First-principles data

amorphous Si3N4 with 4.3 NH2 and 4.3 NH per 100 Å² of surface, reaction Mo(PhEt)2 → Mo(PhEt)* + PhEt (Mo(PhEt)2 = bis(ethylbenzene)molybdenum) at a full inhibitor layer of acetylacetone (enol) (bound by Hacac + NH2* → C5H7O2* + NH3; 3.4 per nm²), less one molecule per cell,, 1.16 nm² cell, gas at 10 Pa
functional: transition-state theory on HSE06-D3(BJ)//r²SCAN+rVV10
remark: not checked against measurements; crowded by its periodic images; from a constrained structure, not a true saddle; its edge-sharing tetrahedra may be unusually reactive; one patch of a glass that a learned potential made; the slab has a lower form; the true top may be higher; with estimated vibrations
log10(net TOF / s⁻¹) at 150 °C, without competing reactions: -37.0
log10(net TOF / s⁻¹) at 250 °C, without competing reactions: -30.6
log10(net TOF / s⁻¹) at 350 °C, without competing reactions: -26.2

bare TiN(100), reaction BuCCH → C6H10* (in which its C bonds to the surface's N; BuCCH = 1-hexyne), 1.16 nm² cell, gas at 10 Pa
functional: transition-state theory on r²SCAN+rVV10
remark: this method missed its lab check on sticking probabilities; the product can fall back, so it assumes a further step that takes 1 s; with estimated vibrations
log10(net TOF / s⁻¹) at 150 °C, without competing reactions: -1.6
log10(net TOF / s⁻¹) at 250 °C, without competing reactions: -3.9
log10(net TOF / s⁻¹) at 350 °C, without competing reactions: -5.4
log10(net TOF / s⁻¹) at 450 °C, without competing reactions: -6.5

a-SiO2 slab with 4.1 surface OH per nm², reaction O-[C4H12NSi]* + MoCp2H2 → O-MoH(C5H5)2* + [C4H12NSi]H (MoCp2H2 = bis(cyclopentadienyl)dihydridomolybdenum) at a full inhibitor layer of bis(dimethylamino)dimethylsilane (bound by SiMe2(NMe2)2 + H* → SiC4H12N* + C2H7N; 2.1 per nm²), less one molecule per cell,, 1.45 nm² cell, gas at 10 Pa
functional: transition-state theory on optB88-vdW//r²SCAN+rVV10
remark: not checked against measurements; an unconfirmed saddle; one patch of a glass that a learned potential made; the reference layer relaxed to a lower form; the slab has a lower form; with estimated vibrations
log10(net TOF / s⁻¹) at 150 °C, without competing reactions: -22.5
log10(net TOF / s⁻¹) at 250 °C, without competing reactions: -18.3
log10(net TOF / s⁻¹) at 350 °C, without competing reactions: -15.4

a-Al2O3 slab with 7.2 surface OH per nm², reaction O-H* + MoO2Cl2 → O-MoO2Cl* + HCl at a full inhibitor layer of acetic acid (bound by AcOH + OH* → C2H3O2* + H2O; 5.4 per nm²), less one molecule per cell,, 1.11 nm² cell, gas at 10 Pa
functional: transition-state theory on HSE06-D3(BJ)//r²SCAN+rVV10
remark: not checked against measurements; one patch of a glass that a learned potential made; the reference layer relaxed to a lower form; the slab has a lower form; with estimated vibrations
log10(net TOF / s⁻¹) at 250 °C, without competing reactions: -1.6
log10(net TOF / s⁻¹) at 400 °C, without competing reactions: -1.4
log10(net TOF / s⁻¹) at 550 °C, without competing reactions: -1.3

clean (111) facet of Cu, reaction AlMe2(OiPr) → C5H12AlO* + H* (by C-H scission; AlMe2(OiPr) = isopropoxodimethylaluminium), 0.88 nm² cell, gas at 10 Pa
functional: transition-state theory on rev-vdW-DF2//r²SCAN+rVV10
remark: this method missed its lab check on sticking probabilities; assumes that the H is carried off
log10(net TOF / s⁻¹) at 150 °C, without competing reactions: 3.9
log10(net TOF / s⁻¹) at 250 °C, without competing reactions: 3.1
log10(net TOF / s⁻¹) at 350 °C, without competing reactions: 2.4
log10(net TOF / s⁻¹) at 450 °C, without competing reactions: 1.9

clean (110) facet of Mo, reaction MoO2Cl2 → MoO2Cl* + Cl* at a full inhibitor layer of C6H6 (bound by C6H6 → C6H5* + ½ H2; 2.6 per nm²), 1.54 nm² cell, gas at 10 Pa
functional: transition-state theory on rev-vdW-DF2//r²SCAN+rVV10
remark: not checked against measurements; from a constrained structure, not a true saddle; the inhibitors move aside, over an unknown barrier; the rate leaves out the wait in a deeper state, so may be far too fast; the top may be a constrained point on the way into the layer; with estimated vibrations
log10(net TOF / s⁻¹) at 250 °C, without competing reactions: 4.0
log10(net TOF / s⁻¹) at 400 °C, without competing reactions: 3.2
log10(net TOF / s⁻¹) at 550 °C, without competing reactions: 1.2

clean (0001) facet of Ru, reaction Ru(tmm)(CO)3 → Ru(tmm)(CO)2* + CO* (Ru(tmm)(CO)3 = tricarbonyl(trimethylenemethane)ruthenium) at a full inhibitor layer of methanethiol (bound by MeSH → CH3S* + ½ H2; 6.3 per nm²), 1.57 nm² cell, gas at 10 Pa
functional: transition-state theory on optB88-vdW//r²SCAN+rVV10
remark: not checked against measurements; a spectator ligand has slipped on or left its metal; from a constrained structure, not a true saddle; the inhibitors move aside, over an unknown barrier; the product can fall back, so it assumes a further step that takes 1 s; the top may be a constrained point on the way into the layer; with estimated vibrations
log10(net TOF / s⁻¹) at 150 °C, without competing reactions: -20.3
log10(net TOF / s⁻¹) at 250 °C, without competing reactions: -18.7
log10(net TOF / s⁻¹) at 350 °C, without competing reactions: -17.9

amorphous HfO2 with 6.7 OH per nm², reaction O-H* + WF6 → O-WF5* + HF, 1.19 nm² cell, gas at 10 Pa
functional: transition-state theory on optB88-vdW//r²SCAN+rVV10
remark: r2SCAN+rVV10 missed its lab check on sticking probabilities; a higher saddle may lie on the way; a lower path may exist; includes a rearrangement of the surface; one patch of a glass that a learned potential made
log10(net TOF / s⁻¹) at 150 °C, without competing reactions: 1.0
log10(net TOF / s⁻¹) at 250 °C, without competing reactions: 3.2
log10(net TOF / s⁻¹) at 350 °C, without competing reactions: 4.0
log10(net TOF / s⁻¹) at 450 °C, without competing reactions: 4.0

clean (110) facet of W, reaction Mo(CO)6 → Mo(CO)5* + CO* at a full inhibitor layer of ethanol (bound by EtOH → C2H5O* + ½ H2; 6.7 per nm²), less one molecule per cell,, 1.48 nm² cell, gas at 10 Pa
functional: transition-state theory on r²SCAN+rVV10
remark: not checked against measurements; from a constrained structure, not a true saddle; other bonds change too; the inhibitors move aside, over an unknown barrier; the reference layer relaxed to a lower form; the top may be a constrained point on the way into the layer; with estimated vibrations
log10(net TOF / s⁻¹) at 150 °C, without competing reactions: -16.6
log10(net TOF / s⁻¹) at 250 °C, without competing reactions: -13.8
log10(net TOF / s⁻¹) at 350 °C, without competing reactions: -11.9

Cu2O(100) with 5.6 bridging OH per nm² (a model of copper's native oxide), reaction C6H11* + H2 → C6H12 + H* at a full inhibitor layer of 3-hexyne (bound by hexyne + H* → C6H11*; 2.8 per nm²), 1.43 nm² cell, gas at 10 Pa
functional: transition-state theory on HSE06-D3(BJ)//r²SCAN+rVV10
remark: r2SCAN+rVV10 missed its lab check on layers' densities and losses; a spin crossing wasn't calculated; with estimated vibrations
log10(net TOF / s⁻¹) at 150 °C, without competing reactions: -26.6
log10(net TOF / s⁻¹) at 250 °C, without competing reactions: -20.8
log10(net TOF / s⁻¹) at 350 °C, without competing reactions: -16.8
log10(net TOF / s⁻¹) at 450 °C, without competing reactions: -13.9

wz-CoO(0001) with 5.7 bridging OH nm⁻², as a model of the native oxide on cobalt, reaction O-H* + Ru(EtCp)2 → O-Ru(EtCp)* + EtCpH (Ru(EtCp)2 = bis(ethylcyclopentadienyl)ruthenium) at a full inhibitor layer of butanethiol (bound by BuSH + OH* → C4H9S* + H2O; 5.7 per nm²), less one molecule per cell,, 1.40 nm² cell, gas at 10 Pa
functional: transition-state theory on optB88-vdW//r²SCAN+rVV10
remark: not checked against measurements; a structure isn't fully relaxed; from a constrained structure, not a true saddle; the final products' energy is unknown; this method nearly closes the oxide's gap; with estimated vibrations
log10(net TOF / s⁻¹) at 150 °C, without competing reactions: -59.6
log10(net TOF / s⁻¹) at 250 °C, without competing reactions: -48.4
log10(net TOF / s⁻¹) at 350 °C, without competing reactions: -40.8